First-principles data

We ran r2SCAN meta-GGA on the bcc Mo(110) / 3 atomic planes of N-terminated rock-salt TiN(111) / hcp Ru(0001) junction (listed from the bottom up, matched at 14:12:15 surface cells, strained by up to 3.8%, each crystal's close-packed rows turned from the last one's by 0° then 19°) (remark: an idealized interface) and found that its interlayer gap between the TiN and the upper Ru is 1.79 angstrom, its closest N-Ru approach between the TiN and the upper Ru is 1.99 angstrom and its closest Ti-Ru approach between the TiN and the upper Ru is 2.85 angstrom.
We ran RPBE on rescaled r2SCAN geometries on one hydrogen atom introduced into the amorphous Ti35Al15N50 structure (mean over cells, without zero-point energy) (remark: not checked against measurements; a learned potential made the glass) and found that its incorporation energy per atom at the most stable site (H2 gas reference) is -0.40 eV.
We ran r2SCAN-D4//ωB97X-D3(BJ) on the gas-phase dissociative ionization e⁻ + Mo(vinyl)F5 → MoF5 + C2H3⁺ + 2 e⁻ (remark: not checked against measurements) and found that its thermochemical threshold at 0 K is 10.34 eV.
We ran r2SCAN meta-GGA on a Zn atom (neighbours O at 1.92, 1.95 and 2.34 Å; H at 1.64 Å; nearest metal Zn at 2.64 Å; 1.64 Å from the defect) at interstitial H (charge -1; as H on metal; nearest metals Zn at 1.6 Å, Zn at 1.8 Å, Zn at 3.3 Å, Ga at 3.4 Å and Ga at 3.7 Å) in underdense amorphous InGaZnO4 of density 5.24 g/cm³ (remark: such values missed their lab check; a learned potential made the glass; usually not the lowest form at this charge) and found that its ⁶⁷Zn C_Q is 38.0 MHz and its quadrupolar asymmetry parameter ηQ is 0.29.
We ran harmonic transition-state theory on RPBE//rev-vdW-DF2 on the dissociation of adsorbed CH3CH(CH3)OH into adsorbed CH3CH(CH3)O and H on CO-precovered Rh(111) (9.9 CO per nm²) (1.01 nm² cell) (remark: may be too fast, as any rise to the separated fragments isn't counted) and found that its log10 γ (reaction probability per gas-phase collision with the surface, no blocking by the layer, 300 °C) is -26.8.
We ran r2SCAN meta-GGA on interstitial N at the (211) twin boundary in θ-CuAl2 (most stable interstitial site, one solute atom per 0.74 nm²) (remark: not checked against measurements) and found that its segregation energy, E_seg, with the solute at an interstitial site in bulk CuAl2 as reference (negative for attraction) is -0.22 eV.
We ran HSE06 hybrid DFT on palladium incorporated on the silicon sublattice (PdSi) in 4H-SiC [P63mc] (in its lowest form at each charge) (remark: not checked against measurements) and found that its lowest principal value of the elastic dipole tensor for q = -1, EF = E_VBM (positive = expansive) is 9.1 eV, its elastic dipole tensor, middle principal component, q = -1, EF at VBM, positive if the defect expands the lattice is 9.1 eV and its P1 in the -1 charge state for EF = Ev (elastic dipole principal values ordered P1 ≥ P2 ≥ P3, positive for dilatation of the crystal) is 13.7 eV.
We ran HSE06 on r2SCAN geometries on Si3Ge (P-4m2) with a substitutional As concentration of 7.5×10²⁰/cm³ (6.25% of Ge lattice sites) (ordered alloy, periodic array of neutral dopants, at the undoped r2SCAN lattice, no spin-orbit coupling) (remark: not checked against measurements) and found that its height of the Fermi level above the conduction band bottom for rigid-band doping of the pure crystal to the same free-electron density is 0.404 eV and its N(EF) of the undoped host with rigid bands filled to the same electron concentration is 4.1e+21 per eV per cm³.
We ran HSE06 ΔSCF on r2SCAN geometries on a nitrogen interstitial (N_i) in GaAs (charge -1, atom: As with 1 N at 1.84 Å and 3 Ga at 2.37 to 2.69 Å, 1.8 Å from the defect) (remark: such values missed their lab check; one k-point can split like atoms by about 0.3 eV) and found that its As 3d BE shift vs. pristine crystal is -0.84 eV.
When gaseous VS (name: vanadium monosulfide) is calculated with binary-encounter-Bethe (BEB) theory on Hartree-Fock orbitals with an ωB97M-V threshold (remark: not checked against measurements; its ionization threshold is unsure; Hartree-Fock's electronic state may differ from DFT's), the kiz (Maxwellian, Te = 2 eV) is 1e-15 m³/s, the kiz (Maxwellian, Te = 3 eV) is 5.7e-15 m³/s, the kiz (Maxwellian, Te = 5 eV) is 2.5e-14 m³/s and the kiz (Maxwellian, Te = 10 eV) is 9.2e-14 m³/s.
When the gas-phase dissociative ionization e⁻ + MoCp(allyl)(CO)2 → Mo(allyl)(CO)2⁺ + Cp + 2 e⁻ is calculated with B2GP-PLYP-D3(BJ)//ωB97X-D3(BJ) (remark: not checked against measurements), the thermochemical threshold at 0 K is 11.90 eV.
We ran HSE06 on r2SCAN+rVV10 geometries on wurtzite Al0.67Sc0.33N alloyed with La at 16.7% of the cation sites (stress-free, one quasi-random Al24Sc16La8N48 cell, uniform polarization reversal through the layered hexagonal structure) and found that its calculated band-gap energy (at the transition state) is 2.1 eV.
We ran HSE06 hybrid DFT on an O atom (bonded to 1 Si at 1.63 Å and 1 Hf at 1.99 Å with an angle of 103°; 2.2 Å from the defect's centre; 0.5 Å into the amorphous SiO2 from the interface) at interstitial H (charge -1; 1.3 Å into the amorphous SiO2 from the interface) in a stack of m-HfO2(001) on a-SiO2 (remark: one small model of the interface) and found that its ground-state IAO charge of O is -0.88 e.
We ran HSE06 ΔSCF on r2SCAN+rVV10 geometries on a surface Al atom (bonded to 3 O, and to C of the adsorbate; 0.6 Å above the adsorbate-free surface's top heavy atom; one of 2 alike) beside reacted AlMe3 (split into CH3Al (on O) and 2 × CH3 (on Al)) on pristine α-Al2O3(0001) (coverage 0.73 per nm²) (remark: its lab check passed, but had no case like this; other products may be lower) and found that its Al 2p3/2 core-level shift with respect to the substrate line is -1.09 eV.
When t-ZrO2:Ba (P42/nmc) with 3.12% Ba on the cation sublattice and 1.56% charge-compensating V_O on the O sublattice (clamped to the polar phase's (001) plane at -3% biaxial strain, in its own lowest orientation, one quasi-random Zr31BaO63 cell) is calculated with GGA-PBEsol (remark: the same calculation in r2SCAN+rVV10 missed its lab check; functionals disagree widely), the tr(ε^S)/3 (static, relative) is 50.2, the static relative permittivity perpendicular to the film (constant strain, fourfold axis normal to the film) is 22.2, the lowest principal static dielectric constant at constant strain is 22.1, the middle eigenvalue of the static dielectric tensor at fixed strain is 59.1 and the maximum principal static dielectric constant, strain-clamped is 69.2.
We ran ωB97M-V//ωB97X-D3(BJ) on the gas-phase DI process e⁻ + TaF2(NH2) → 2e⁻ + TaF2⁺ + NH2 (remark: not checked against measurements) and found that its thermochemical threshold at 0 K is 12.63 eV.